First-principles data

We ran TASK on r2SCAN geometries on heavily zirconium-doped GaN (P63mc, 2.78% of the gallium replaced, 1.2×10²¹ dopant atoms/cm³) (regularly spaced neutral dopants, constrained to the pristine r2SCAN cell, no SO coupling) (remark: not checked against measurements) and found that its dopant scattering potential for electrons (rms matrix element times cell volume, between states 0.61 Å⁻¹ apart and 1.21 eV from the band edge) is 17 eV Å³.

We ran PBEsol ΔSCF on r2SCAN+rVV10 geometries on a surface Zn atom (bonded to O and 2 F, and to Cl of the adsorbate; 1.3 Å below the adsorbate-free surface's top heavy atom) beside reacted SiCl4 (split into Cl3Si (on O) and Cl (on Zn)) on fluorinated w-ZnO(10-10), 11.9 F nm⁻² (surface concentration Γ = 0.75 nm⁻²) (remark: its lab check passed, but had no case like this; the surface is metastable, as it has a lower form; other products may be lower) and found that its core-level Zn 2p3/2 binding-energy shift (relative to the substrate's own line) is 0.67 eV.

When the band of the Ga-O stretch of O bonded to Ga and Hf (mixed with the Hf-O stretch of O bonded to Ga and Hf; one mode per cell) at the reacting site after the step O-H* + HfCl4 → O-HfCl3* + HCl on a-InGaZnO4 with 6.9 surface OH sites per nm² (cell covering 1.2 square nanometres) is calculated with r2SCAN+rVV10 (remark: one small patch, and a learned potential made the glass; the product may have lower forms), the mean length of the stretching bonds is 1.840 Å, the Cartesian force constant between the bond's two atoms (along the bond) is 12.5 eV/Å² and the share of the named motion in the band is 59 %.

When the band of the Si-O stretch of OH bonded to Si (the lower in wavenumber of 2 such; one mode per cell) at the reacting site before the step O-Hf(C5H5)(NMe2)2* → O-HfH(C5H5)(NMe2)* + MeN=CH2 (earlier: HfCp(NMe2)3 binds at O-H and loses NMe2 as HNMe2) on α-cristobalite SiO2(101) surface with 4.9 single silanol groups per nm² (cell covering 1.6 square nanometres) is calculated with DFT (PBEsol) (remark: not checked against measurements; rough, from few k-points), the infrared intensity (per cell, summed over both in-plane directions) is 150 km/mol.

When a K atom occupying a Nb lattice site in NbC (space group #225) (rich limits from the elemental reference phases or the onset of spontaneous vacancy formation, neglecting secondary compound phases) is calculated with r2SCAN meta-GGA (remark: not checked against measurements; may not be converged with the cell's size), the solution energy (Nb-rich, K from bulk K) is 5.70 eV and the solution energy (C-rich, K from bulk K) is 5.63 eV.

We ran HSE06 hybrid DFT on a N atom occupying an O lattice site adjacent to a N atom occupying an O lattice site in HfO2 (space group #29) (charge +1, spin 1/2, on the O site with 3 Hf at a mean 2.10 Å and the O site with 3 Hf at a mean 2.10 Å, about C1 symmetry, nucleus: O with 4 Hf at 2.14 to 2.25 Å, 3.0 Å from the atom with the most spin) (remark: the electron may be partly the host's own) and found that its isotropic ¹⁷O hyperfine coupling a is -4.11 MHz, its axial ¹⁷O hyperfine coupling b (A∥ = a + 2b) is -1.25 MHz, its quadrupole coupling eQVzz/h of ¹⁷O is -1.19 MHz, its field-gradient asymmetry η is 0.45, its net spin on the atom (in its Voronoi cell) is 0.008 electrons and its net s spin on the atom (in its PAW sphere) is 0.001 electrons.

We ran DD-RSH-CAM on a Fe interstitial in hexagonal GeO2 (remark: a lower state may be missing; less sure for a partly filled d or f shell; a charge may not be stable; the carriers may be the host's own; the host's gap may be too wide; this method missed its lab check) and found that its transition level above valence band (+4/+3) is 0.14 eV and its transition level below conduction band (+4/+3) is 8.24 eV.

We ran LC-ωPBE-D3(BJ)/SMD//B3LYP-D4 on the aqueous cleavage of the Si-N bond of Si(NH2)3-NH2 (a cluster model of silicon nitride) by H3PO4 (2 further explicit waters, etchant at 1 mol/L, associative path) (remark: this method missed its lab check; the change with temperature is unreliable; ωB97M-V's Si-N barriers are far below those from measured etch rates) and found that its log10 of the Eyring rate per bond in s⁻¹ (80 °C, 1 mol/L of etchant) is 5.3 and its log10 of the Eyring rate per bond in s⁻¹ (160 °C, 1 mol/L of etchant) is 7.0.